Within G0W0@ωB97X-D3(BJ)//ωB97X-D3(BJ), gaseous SnCl(OH)2 (name: chlorodihydroxotin) (remark: not checked against measurements) is found to have a binding energy of the occupied level numbered 7 from the HOMO, degenerate sets counted once of 13.0 eV, a binding energy of the occupied level numbered 8 from the HOMO, degenerate sets counted once of 13.4 eV, a binding energy of the occupied level numbered 9 from the HOMO, degenerate sets counted once of 14.9 eV, a binding energy of the occupied level numbered 10 from the HOMO, degenerate sets counted once of 15.4 eV, a binding energy of the occupied level numbered 11 from the HOMO, degenerate sets counted once of 16.2 eV and a binding energy of the occupied level numbered 12 from the HOMO, degenerate sets counted once of 18.1 eV.
Within G0W0@ωB97X-D3(BJ)//ωB97X-D3(BJ), gaseous GeMe3(NEtMe) (name: (ethylmethylamino)trimethylgermane) is found to have a binding energy of the occupied level numbered 7 from the HOMO, degenerate sets counted once of 14.0 eV, a binding energy of the occupied level numbered 8 from the HOMO, degenerate sets counted once of 14.3 eV, a binding energy of the occupied level numbered 9 from the HOMO, degenerate sets counted once of 14.7 eV, a binding energy of the occupied level numbered 10 from the HOMO, degenerate sets counted once of 15.3 eV, a binding energy of the occupied level numbered 11 from the HOMO, degenerate sets counted once of 15.5 eV and a binding energy of the occupied level numbered 12 from the HOMO, degenerate sets counted once of 16.7 eV.
Within G0W0@ωB97X-D3(BJ)//ωB97X-D3(BJ), gaseous WF2(OH) (name: difluoro(hydroxo)tungsten) (remark: not checked against measurements; a ground state's spin is unsure) is found to have a binding energy of the occupied level numbered 7 from the HOMO, degenerate sets counted once of 15.3 eV, a binding energy of the occupied level numbered 8 from the HOMO, degenerate sets counted once of 15.8 eV, a binding energy of the occupied level numbered 9 from the HOMO, degenerate sets counted once of 16.3 eV, a binding energy of the occupied level numbered 10 from the HOMO, degenerate sets counted once of 17.8 eV, a binding energy of the occupied level numbered 11 from the HOMO, degenerate sets counted once of 31.5 eV and a binding energy of the occupied level numbered 12 from the HOMO, degenerate sets counted once of 35.9 eV.
Within G0W0@ωB97X-D3(BJ)//ωB97X-D3(BJ), gaseous Ru(EtCp)(dmpd) (name: (2,4-dimethylpentadienyl)(ethylcyclopentadienyl)ruthenium (DER)) (remark: not checked against measurements) is found to have a binding energy of the occupied level numbered 7 from the HOMO, degenerate sets counted once of 9.8 eV, a binding energy of the occupied level numbered 8 from the HOMO, degenerate sets counted once of 10.9 eV, a binding energy of the occupied level numbered 9 from the HOMO, degenerate sets counted once of 12.0 eV, a binding energy of the occupied level numbered 10 from the HOMO, degenerate sets counted once of 12.3 eV, a binding energy of the occupied level numbered 11 from the HOMO, degenerate sets counted once of 12.6 eV and a binding energy of the occupied level numbered 12 from the HOMO, degenerate sets counted once of 12.9 eV.
gaseous WF5(NEt2) (name: (diethylamido)pentafluorotungsten) was studied in G0W0@ωB97X-D3(BJ)//ωB97X-D3(BJ) (remark: not checked against measurements), where its binding energy of the occupied level numbered 7 from the HOMO, degenerate sets counted once equals 14.3 eV, its binding energy of the occupied level numbered 8 from the HOMO, degenerate sets counted once equals 14.9 eV, its binding energy of the occupied level numbered 9 from the HOMO, degenerate sets counted once equals 14.9 eV, its binding energy of the occupied level numbered 10 from the HOMO, degenerate sets counted once equals 15.0 eV, its binding energy of the occupied level numbered 11 from the HOMO, degenerate sets counted once equals 15.3 eV and its binding energy of the occupied level numbered 12 from the HOMO, degenerate sets counted once equals 15.5 eV.
Within G0W0@ωB97X-D3(BJ)//ωB97X-D3(BJ), gaseous SnF2Cl (name: chlorodifluorotin) (remark: not checked against measurements) is found to have a binding energy of the occupied level numbered 7 from the HOMO, degenerate sets counted once of 15.2 eV, a binding energy of the occupied level numbered 8 from the HOMO, degenerate sets counted once of 15.4 eV, a binding energy of the occupied level numbered 9 from the HOMO, degenerate sets counted once of 15.4 eV, a binding energy of the occupied level numbered 10 from the HOMO, degenerate sets counted once of 15.9 eV, a binding energy of the occupied level numbered 11 from the HOMO, degenerate sets counted once of 17.7 eV and a binding energy of the occupied level numbered 12 from the HOMO, degenerate sets counted once of 18.2 eV.
Within G0W0@ωB97X-D3(BJ)//ωB97X-D3(BJ), gaseous Ir(CO)4 (name: tetracarbonyliridium) (remark: not checked against measurements) is found to have a binding energy of the occupied level numbered 7 from the HOMO, degenerate sets counted once of 16.0 eV, a binding energy of the occupied level numbered 8 from the HOMO, degenerate sets counted once of 16.3 eV, a binding energy of the occupied level numbered 9 from the HOMO, degenerate sets counted once of 16.7 eV, a binding energy of the occupied level numbered 10 from the HOMO, degenerate sets counted once of 17.2 eV, a binding energy of the occupied level numbered 11 from the HOMO, degenerate sets counted once of 17.6 eV and a binding energy of the occupied level numbered 12 from the HOMO, degenerate sets counted once of 19.2 eV.
Within G0W0@ωB97X-D3(BJ)//ωB97X-D3(BJ), gaseous Rh(thd) (name: (2,2,6,6-tetramethyl-3,5-heptanedionato)rhodium) (remark: not checked against measurements; a ground state's spin is unsure; spin-contaminated) is found to have a binding energy of the occupied level numbered 7 from the HOMO, degenerate sets counted once of 11.7 eV, a binding energy of the occupied level numbered 8 from the HOMO, degenerate sets counted once of 12.6 eV, a binding energy of the occupied level numbered 9 from the HOMO, degenerate sets counted once of 12.7 eV, a binding energy of the occupied level numbered 10 from the HOMO, degenerate sets counted once of 12.9 eV, a binding energy of the occupied level numbered 11 from the HOMO, degenerate sets counted once of 13.0 eV and a binding energy of the occupied level numbered 12 from the HOMO, degenerate sets counted once of 13.1 eV.
Within G0W0@ωB97X-D3(BJ)//ωB97X-D3(BJ), gaseous YBr2(NH2) (name: amidodibromoyttrium) (remark: not checked against measurements) is found to have a binding energy of the occupied level numbered 7 from the HOMO, degenerate sets counted once of 16.3 eV, a binding energy of the occupied level numbered 8 from the HOMO, degenerate sets counted once of 22.9 eV, a binding energy of the occupied level numbered 9 from the HOMO, degenerate sets counted once of 25.8 eV and a binding energy of the occupied level numbered 10 from the HOMO, degenerate sets counted once of 33.4 eV.